When substitutional Rh at the Co site 0.2 Å below the Al/Co-terminated CoAl(110) surface is calculated with RPBE on rescaled rev-vdW-DF2 geometries (remark: the same calculation in rev-vdW-DF2 missed its lab check on pure metals), the energy to replace one cobalt atom with rhodium, using solid rhodium and ferromagnetic solid cobalt as reservoirs is -1.20 eV and the seg. energy (ref. like site at depth 4.1 Å, negative favors this site) is -0.36 eV.
When a C-on-O substitution next to a H interstitial in monoclinic Ga$_{2}$O$_{3}$ (O site in a shell of 3 Ga, mean radius 1.91 Å, charge states +2 and +1 with net moments of 1 μB and 0 μB respectively, the +1 state being metastable) is calculated with HISS (remark: it has rearranged away from the named sites; one charge is never the lowest (negative U); such barriers missed their lab check, and real ones can be far lower), the classical activation energy for electron capture at charge +2, from the CC diagram is 0.06 eV and the ΔE$_{b}$ for e⁻ capture (Marcus), initial charge state +2 is 0.08 eV.
We ran r²SCAN on a Zn atom (bonded to 4 O; 3.73 Å from the defect) at an O vacancy holding one H (charge -1; as H on metal; the missing O was bonded to 2 Ga and 2 Zn; nearest metals Ga at 1.1 Å, Ga at 1.7 Å, Zn at 2.3 Å, Zn at 2.4 Å and Zn at 3.5 Å) in amorphous Ga-Zn mixed oxide with a molar Ga-to-Zn ratio of 1:1 (remark: not checked against measurements; a learned potential made the glass; metals trap two of the electrons; without the cell's charged background, about 0.2 eV higher per unit of positive charge; with the core hole its sign may differ) and found that its initial-state ΔBE(Zn 1s) vs. the Zn mean in the defect-free film is 0.03 eV and its Zn 1s BE shift (initial state only, same atom, defective minus pristine) is 0.13 eV.
We ran LAK on r²SCAN geometries on wurtzite CdS (P6₃mc) containing 1.2×10²¹ cm⁻³ of Ga on the Cd site (6.25% substitution) (neutral dopants in a periodic supercell, lattice constants fixed at the undoped r2SCAN+rVV10 values, without SOC) (remark: the same calculation in HSE06 missed its lab check) and found that its c-axis optical effective mass of the undoped host at the same electron density in the rigid-band approximation is 0.490 m₀ and its rigid-band optical mass m*$_{opt}$ perpendicular to c of the undoped crystal at matched electron density is 0.518 m₀.
We ran rev-vdW-DF2 on substitutional Rh on one Si site 1.9 Å below the Si-terminated PtSi(011) surface (cell edges b₀ < a₀ < c₀) (remark: this method missed its lab check on pure metals) and found that its substitution energy of Rh for Si relative to bulk Rh and bulk Si is 1.57 eV and its seg. energy (ref. like site at depth 5.1 Å, negative favors this site) is -0.06 eV.
We ran r²SCAN on tetragonal (P42/nmc) HfO2 with Y on 12.5% of the cation sites and compensating vacancies on 3.12% of the O sites (clamped to the polar phase's (001) plane at 0% biaxial strain, in its own lowest orientation, one quasi-random Hf28Y4O62 cell) (remark: the same calculation in r2SCAN+rVV10 missed its lab check; the tetragonal cell is distorted, and is tetragonal only on average) and found that its ΔE relative to the polar Pca2_1 film is 10.1 meV per formula unit.
When the reaction BH2OC(CH3)(CHC(CH3)(O))* → acac* + BH2* on Rh(111) (acac: acetylacetonate) is calculated with harmonic transition-state theory on r²SCAN+rVV10//rev-vdW-DF2 (remark: the same calculation in rev-vdW-DF2 missed its lab check on barriers; a lower, chelated state may have been missed; the slab's lower magnetic state isn't used), the lg(k$_{fwd}$/s⁻¹) at 200 °C is 6.5, the lg(k$_{fwd}$/s⁻¹) at 300 °C is 7.7 and the lg(k$_{fwd}$/s⁻¹) at 400 °C is 8.5.
When interstitial H in amorphous In-Sn oxide (In:Sn = 5:1) (charge -1, as a hydroxyl whose O is bonded to In at 2.29 Å, In at 2.31 Å, In at 2.40 Å, with the next O 1.52 Å from H) is calculated with r²SCAN (remark: a learned potential made the glass; this method's wavenumbers just missed their lab check), the harmonic ν(O-H) is 2715 cm^-1, the r(O–H) is 1.012 Å and the Q$_{B}$(H) is 0.61 e.
When an O atom (bonded to 1 In, 1 Ga and 1 Zn; 1.77 Å from the defect) at interstitial H (charge -1; as a hydroxyl; nearest metals Ga at 2.3 Å, Zn at 2.6 Å, Ga at 2.6 Å, In at 2.8 Å and Zn at 2.9 Å) in amorphous In-Ga-Zn oxide (In:Ga:Zn = 1:4:1) is calculated with r²SCAN (remark: not checked against measurements; a learned potential made the glass; metals trap two of the electrons, and in HSE06 such forms are almost never as stable as charge +1; includes a lasting rearrangement of the glass; without the cell's charged background, about 0.2 eV higher per unit of positive charge; with the core hole its sign may differ), the initial-state ΔBE(O 1s) vs. the O mean in the defect-free film is 0.10 eV and the O 1s BE shift (initial state only, same atom, defective minus pristine) is 0.33 eV.
We ran HSE06 on r²SCAN geometries on an O atom (neighbours Zn at 1.97 Å (which has 4 O), In at 2.04 Å (4 O), In at 2.10 Å (6 O); 2.36 Å from the defect) at interstitial H (charge -1; as H on metal; nearest metals Zn at 1.6 Å, Zn at 1.7 Å, Zn at 2.0 Å, Zn at 2.6 Å and Zn at 3.4 Å) in amorphous In-Zn oxide (In:Zn = 1:3) (remark: such values missed their lab check; a learned potential made the glass; usually not the lowest form at this charge) and found that its NQCC C_Q for ¹⁷O is 5.10 MHz and its quadrupole asymmetry parameter η is 0.33.
When N replacing O near the interface of an amorphous Al$_{2}$O$_{3}$ layer on amorphous InGaZnO$_{4}$ (at a depth of 2.7 Å in amorphous InGaZnO$_{4}$ from interface 2, with 1 Ga, 2 In and 1 Zn nearest neighbors) is calculated with HSE (remark: one site in one model), the total spin magnetization in charge state +3 is 2 Bohr magnetons, the d(N–O), shortest bond of the N atom, q = +3 is 1.214 Å, the IAO partial charge on N (charge state +3) is -0.15 e and the largest Hirshfeld atomic magnetic moment, on N, in charge state +3 is 0.88 Bohr magnetons.
We ran HSE on Al on La's site next to Sr on La's site in hexagonal La2O3 (P-3m1) (charge 0, spin 1/2, about C1 symmetry, nucleus: Al with 4 O at 1.79 to 1.81 Å, part of the defect, 3.36 Å from the atom with the most spin) (remark: a lower, rearranged state exists; the isotropic part lacks core polarization) and found that its isotropic component of the aluminum-27 hyperfine interaction is -4.37 MHz and its b(²⁷Al) = (A$_{∥}$ − A$_{iso}$)/2 is 0.50 MHz.
We ran optB88-vdW//rev-vdW-DF2 on the splitting of surface-bound TaCl$_{5}$ into adsorbed TaCl$_{4}$ and one chlorine adatom on the aluminum-terminated (110) face of Al$_{3}$Ta precovered with 17.9 tantalum atoms per square nanometer (slab area 1.4 × 10⁻¹⁴ cm² per cell) (remark: the same calculation in rev-vdW-DF2 missed its lab check on clean surfaces' barriers; an adsorbed state may be short-lived; it may split as it lands; further bonds break past the saddle) and found that its energy barrier for the surface reaction from the adsorbed initial state is 0.02 eV.
When an Al-on-Ge substitution next to a Ga-on-Ge substitution in argutite (GeO$_{2}$) (charge 0, spin 1, about Cs symmetry, nucleus: O with 2 Ge at 1.97 to 2.01 Å and 1 Ga at 2.06 Å, 3.0 Å from the atom with the most spin) is calculated with HSE, the isotropic hyperfine interaction with the oxygen-17 nucleus is -27.3 MHz, the A$_{dip}$(¹⁷O) (A∥ = A$_{iso}$ + 2A_dip) is -62.8 MHz, the oxygen-17 quadrupole coupling constant (QCC) is -11.6 MHz, the η is 0.36, the ∫(ρ↑ − ρ↓) dV over the atom's Voronoi cell is 0.825 electrons and the N$_{s}$↑ − N$_{s}$↓ in the atom's PAW sphere is 0.013 electrons.
We ran ωB97X-D3(BJ) on the gas-phase protolysis Hf(N(CH3)2)3Cp + HCl → Hf(N(CH3)2)2CpCl + HN(CH3)2 and found that its reacting Hf-N bond length in reactant 1 is 2.05 Å, its Hf–N Mayer bond order in the first reactant (reacting bond) is 1.04, its Hirshfeld charge of Hf in the first reactant is 0.63 e, its length of the hydrogen–chlorine bond that reacts in the second reactant is 1.28 Å and its H-Cl Mayer BO (reacting bond, reactant 2) is 0.99.
When O_i near the a-HfO$_{2}$/a-InGa$_{3}$Zn$_{2}$O$_{8}$ interface (0.1 Å into the amorphous HfO2 from interface 2, bonded to 1 Hf + 2 O at charge +2, bonded to 2 Hf + 1 In at charge -2, Fermi level at the VBM of amorphous InGa3Zn2O8, against O2 molecules) is calculated with HISS (remark: one site in one model; not converged with the cell's size; not checked against measurements), the defect formation energy in charge state -2 is 5.31 eV.
We ran r²SCAN on r²SCAN+rVV10 geometries on the reaction Si-O + HCl → Si-Cl + H-O of one molecule with one Si-O bond in glassy SiO_x at x = 1.75 (Si$_{40}$O$_{70}$ structural model) (bond with the minimum transition-state energy among those sampled) (remark: barely checked against measurements; the glass is a bond-switching model; probably about 0.2 eV too low, to judge by coupled cluster on molecules) and found that its barrier height from the molecule's lowest-energy configuration adjacent to the bond is 0.58 eV.
We ran r²SCAN on an O atom (bonded to 2 In and 2 Zn; 3.97 Å from the defect) at interstitial H (charge -1; as a hydroxyl; nearest metals Zn at 2.5 Å, Zn at 2.7 Å, Zn at 2.8 Å, Zn at 2.8 Å and Ga at 3.0 Å) in In-Ga-Zn oxide (amorphous, 1:1:4 metal atomic ratio) (remark: such values missed their lab check; a learned potential made the glass; metals trap two of the electrons, and in HSE06 such forms are almost never as stable as charge +1; the sign means little, as η is near 1) and found that its NQCC C_Q for ¹⁷O is 3.42 MHz and its quadrupole asymmetry parameter η is 0.90.
When the recoil ejection of H from the surface of GaAs(100)-(2×2), ending in As dimers with one H each (H recoil perpendicular to and away from the surface, outermost site, 1 H–As surface bond, cell area 1.28 nm², 0 K) is calculated with RPBE on r²SCAN geometries (remark: not checked against measurements), the E$_{removal}$ (neutral H to infinite separation, unrelaxed) is 2.91 eV.
We ran rev-vdW-DF2//r²SCAN+rVV10 on the reaction Cu* + 2 Cl* + 2 CNCH3(g) → Cu vacancy + CuCl2(CNCH3)2(g) at a top Cu atom (originally bonded to 4 Cl) on (001) surface of CuCl$_{2}$ (periodic surface cell, 1.67 nm² in area) (remark: not checked against measurements; a lower magnetic state may exist; its electronic state is in doubt) and found that its energy change of the overall reaction per etched atom is 0.86 eV.
We ran HISS on a Co-on-Mg substitution in MgO (M$_{tot}$ = 2 μ_B at q = +1, M$_{tot}$ = 3 μ_B at q = 0, metastable state at q = +1) (remark: a lower electronic state was found; such values missed their lab check) and found that its vertical photoluminescence energy for electron capture at charge +1 is 4.35 eV, its optical ionization energy (vertical) for electron detrapping from charge 0 is 7.57 eV, its vertical photoluminescence energy for hole capture at charge 0 is 0.24 eV and its vertical photoionisation energy for hole release from charge state +1 is 3.46 eV.
We ran PBEsol on HSE06 geometries on a Cl-on-C substitution next to a Mg-on-Si substitution in 4H-SiC (4H polytype, charge 0, spin 1/2, on the hexagonal site of C and the quasi-cubic site of Si, about C1 symmetry, nucleus: Mg with 3 C at 2.02 to 2.03 Å and 1 Cl at 2.32 Å, part of the defect, 3.87 Å from the atom with the most spin) (remark: the isotropic part lacks core polarization) and found that its isotropic part of the ²⁵Mg hyperfine tensor is -0.01 MHz and its anisotropic ²⁵Mg hyperfine coupling constant b (A∥ = a + 2b) is -0.07 MHz.
We ran r²SCAN+rVV10 on the etch step (*Ge)3GeH + CF3(g) → (*Ge)3Ge• + CHF3(g) (CF3• taking H) on (111)-oriented germanium in which every top surface atom carries one H atom (simulation box with 1.25 nm² in-plane area) (remark: not checked against measurements) and found that its reactant adsorption energy (negative if bound) is -0.13 eV, its E$_{rxn}$ (non-interacting products minus non-interacting reactants) is -1.46 eV, its reaction energy from separated reactants to adsorbed products is -1.60 eV and its desorption energy of the gas-phase product is 0.14 eV.
We ran DLPNO-CCSD(T)/CBS//B3LYP-D4 plus ωB97M-V/SMD solvation on the aqueous-phase scission of the Si-O linkage by OH⁻ in the Si(CH$_{3}$)(OH)$_{2}$-OSiH$_{3}$ cluster representing an organosilicate low-κ dielectric (A-type (associative) path, +1 explicit H2O, 1 M etchant) (remark: this method missed its lab check; the change with temperature is unreliable; with so few waters the barrier may be far off) and found that its log10 of the per-bond transition state theory rate in s⁻¹ at 80 °C in 1 M etchant is 4.4.